Calculated properties

r2SCAN predicts that orthorhombic SrCaGeO4 (No. 63) has an energy of mixing from Ca2GeO4 and Sr2GeO4 in the I4/mmm structure of 14.41 meV/atom.